Calculated properties

Task: estimate the r²SCAN result for monoclinic GdCd$_{4}$O(BO$_{3}$)$_{3}$ (Cm, no. 8).
Answer: ΔH$_{f}$ -2.23 eV per atom

Task: estimate the r²SCAN result for Ti3Mn3GeSi2 (P-62m).
Answer: ρ 5.49 g/cc, energy relative to the most stable decomposition products 26 meV/atom, cohesive energy E$_{c}$ 4.73 eV per atom and density of states at the Fermi level 0.41 per eV per atom

Q: What does r²SCAN give for Al2HfN3 (P3m1)?
A: The ρ is 6.96 g/cc, the energy relative to the most stable decomposition products is 24 meV/atom, the cohesive energy E$_{c}$ is 6.35 eV per atom and the density of states at the Fermi level is 0.06 per eV per atom.

Experimentally, AlSb (zincblende, F-43m) has a formation enthalpy of -50.2 kJ/mol (300 K).
Task: estimate the r²SCAN+rVV10 result for wurtzite AlSb (P63mc).
Answer: ΔH$_{f}$ -0.23 eV per atom

Q: What does r²SCAN give for hexagonal ZrMn$_{2}$Be$_{3}$(11-20) surface (P6/mmm, no. 191)?
A: The specific surface energy is 2.37 J/m².

Task: estimate the r²SCAN result for CaMn2Co5 (P4/nmm).
Answer: V/N 15.7 Å³ per atom

Task: estimate the r²SCAN result for rhombohedral BeFeS$_{2}$ (R3m, no. 160).
Answer: ΔH$_{f}$ -0.80 eV per atom

Task: estimate the r²SCAN result for RbSrSnNbO6 (F-43m).
Answer: ΔH$_{f}$ -2.59 eV per atom

Q: What does r²SCAN+rVV10 give for cubic AgGa$_{6}$As$_{9}$ (F-43m, no. 216)?
A: The total magnetic moment per atom is 0.00 μB/atom.

Task: estimate the r²SCAN+rVV10 result for orthorhombic AuF$_{4}$ (Fdd2, no. 43).
Answer: V/N 13.3 Å³ per atom

Q: What does r²SCAN give for Ba4Mn2TaSbO11F (I41md)?
A: The largest altermagnetic splitting between spin-up and spin-down bands is 0.55 eV, the mean altermagnetic band splitting is 0.112 eV and the energy of the lowest non-altermagnetic order relative to the lowest altermagnetic order is 3.6 meV per magnetic atom.

Q: What does r²SCAN+rVV10 give for Co2FeRuS5 (Pca21)?
A: The calculated bandgap is 0.05 eV.

Task: estimate the r²SCAN result for rhombohedral BaSnRuO$_{5}$ (R3m, no. 160).
Answer: V/N 12.8 Å³ per atom

Q: What does r²SCAN give for orthorhombic Fe$_{2}$AlSi$_{4}$ (Fmm2, no. 42)?
A: The ρ is 4.80 g/cc, the cohesive energy E$_{c}$ is 4.46 eV per atom and the density of states at the Fermi level is 0.174 per eV per atom.

Task: estimate the r²SCAN result for cubic PbF$_{2}$ (Fm-3m, no. 225).
Answer: total magnetic moment per atom 0.00 μB/atom

Task: estimate the r²SCAN result for tetragonal HfMnNiZn$_{2}$Ge$_{4}$ (P-4m2, no. 115).
Answer: ΔH$_{f}$ -0.16 eV per atom